1. Zr6HfGeO16 [C2]: PBEsol average electron effective mass 1.57 m_e
2. ordered Sn0.5Ge0.5Te [Cm]: PBEsol (remark: doubtful: the gap is so narrow that the bands may be inverted) average electron effective mass 0.11 m_e
3. NaMgBO3 [C2/c], +0.5% uniaxial strain along [100]: PBEsol average electron effective mass 0.46 m_e
4. ordered Al0.5Ga0.5P [P3m1], +1% biaxial strain in the (0001) plane: PBE average electron effective mass 0.15 m_e